DFT results

formula, symmetry, case, theory, remark, N(E_F) [states/(eV atom)]
orthorhombic PdSi, Pnma, "freestanding NW (wire axis ∥ [001], D = 0.93 nm), wire stoichiometry Pd14Si14, 28 atoms in the 1D unit cell", PBEsol on rescaled r2SCAN geometries, partly reconstructed from the ideal cut, 0.221